First-principles data

Formula & Space group & Case & measured & Theory & Result \\
\hline
CdSe₃Zn₂ & I4̄m2, tetragonal & neutral vacant selenium site (next to 2 Cd and 2 Zn), 30 atoms/cell & - & DFT (r2SCAN) & calculated widest gap near the Fermi level 1.837 eV; calculated gap between filled and empty levels 1.837 eV \\
NaAu3TiTe4 & P-43m & Se substituting for Te, 12.5% Se & - & hybrid DFT (HSE06) & calculated widest gap near the Fermi level 1.236 eV; calculated gap between filled and empty levels 1.236 eV \\
ordered In₀.₅Ga₀.₅Se & Pmm2, orthorhombic & cadmium incorporated on the gallium sublattice (site 2 of 2), on 1 of 8 sublattice sites & - & HSE06+D3(BJ) & calculated widest gap near the Fermi level 0.951 eV; calculated gap between filled and empty levels 0.000 eV \\
SiO₂ (silica) & P1, triclinic & hydrogen incorporated on the oxygen sublattice (site 3 of 8), on 1 of 32 sublattice sites & undoped SiO2 (amorphous): band gap = 8.8 eV (photoconductivity threshold taken as the gap) & hybrid DFT (HSE06) & calculated widest gap near the Fermi level 3.244 eV; calculated gap between filled and empty levels 3.118 eV; net spin moment of the cell 1 μB; largest spin moment on one atom 0.148 μB \\